alpha-Al2O3 (R-3c), Pd on Al's site, charge 0, spin 1/2, about C1 symmetry, nucleus: O with 4 Al at 1.85 to 1.98 Å, 4.7 Å from the atom with the most spin / HSE / smallest-magnitude principal value of the ¹⁷O hyperfine tensor -2.17 MHz / ¹⁷O principal hyperfine coupling constant (middle by magnitude) -2.19 MHz / largest-magnitude principal value of the ¹⁷O hyperfine tensor -6.27 MHz / core-polarisation term of the isotropic ¹⁷O HFCC 0.98 MHz
polar orthorhombic hafnium(IV) oxide (Pca2_1, no. 29), Ti–Zr defect pair (TiHf–ZrHf), charge -2, spin 1, about C1 symmetry, nucleus: O with 1 Zr at 2.04 Å and 2 Hf at 2.10 to 2.14 Å, 3.56 Å from the atom with the most spin / HSE (remark: the electron may be partly the host's own) / smallest-magnitude principal value of the ¹⁷O hyperfine tensor -1.95 MHz / ¹⁷O principal hyperfine coupling constant (middle by magnitude) -2.05 MHz / largest-magnitude principal value of the ¹⁷O hyperfine tensor -3.86 MHz / core-polarisation term of the isotropic ¹⁷O HFCC 0.32 MHz